Simulation summary

Calculations on Pd2Cl5F3 in Cm (-1.2% biaxial strain in the (001) plane) with PBE0 yield a theoretical minimum direct energy gap of 2.062 eV.